- α-cristobalite SiO₂(101) surface with 4.9 single silanol groups per nm², band of the Hf-N stretch of N bonded to two C and Hf (mixed with the rock of CH3 bonded to N; symmetric N-C stretch of CH3 bonded to N; the higher in wavenumber of 2 such; one mode per cell) at the reacting site after the step O-H* + HfCp(NMe2)3 → O-Hf(C5H5)(NMe2)2* + HNMe2, supercell cross-section 1.6 nm²: DFT-PBEsol (remark: not checked against measurements; the product may have lower forms; rough, from few k-points) in-plane IR intensity per cell (x + y) 19 km/mol